First-principles data

* rhombohedral Bi2Se3 in R-3m, Ga on Bi's site: DD-RSH-CAM d_NN(Ga–Se) at q = 0 2.46 Å, displacement of Ga from the lattice site in charge state 0 0.54 Å